Calculated properties

Au5Pd5Pt2 [C2/m] / r²SCAN / resistivity times mean free path along worst axis: 11.8 ×10⁻¹⁶ Ω m²
AlB8NbSc2 [P6/mmm] / r²SCAN / resistivity times mean free path along worst axis: 21.9 ×10⁻¹⁶ Ω m²
As4Mg3Ni4 [Immm] / r²SCAN / resistivity times mean free path along worst axis: 28.7 ×10⁻¹⁶ Ω m²
SrAgGa3 [I4mm] / r²SCAN / resistivity times mean free path along worst axis: 17.2 ×10⁻¹⁶ Ω m²
NiIr2O6 [P42/mnm] / r2SCAN+U / resistivity times mean free path along worst axis: 79.2 ×10⁻¹⁶ Ω m² / spin polarisation of current: -5 %
AgAuMgSr [R3m] / r²SCAN / resistivity times mean free path along worst axis: 24.2 ×10⁻¹⁶ Ω m²
Nb3S6Sr [P63/mcm] / r²SCAN / resistivity times mean free path along worst axis: 238 ×10⁻¹⁶ Ω m²
AlPtRuSc [Pmmm] / r²SCAN / resistivity times mean free path along worst axis: 36.6 ×10⁻¹⁶ Ω m²
Bi3In3La2 [Pmmm] / r2SCAN+rVV10 / resistivity times mean free path along worst axis: 26.8 ×10⁻¹⁶ Ω m²
CaGe2Sr2 [P4/mbm] / r²SCAN / resistivity times mean free path along worst axis: 78.6 ×10⁻¹⁶ Ω m² / spin polarisation of current: 8 %
IrNiRu4 [Amm2] / r²SCAN / resistivity times mean free path along worst axis: 16.4 ×10⁻¹⁶ Ω m²
NiPt3 [Pnma] / r²SCAN / resistivity times mean free path along worst axis: 13.6 ×10⁻¹⁶ Ω m² / spin polarisation of current: 39 %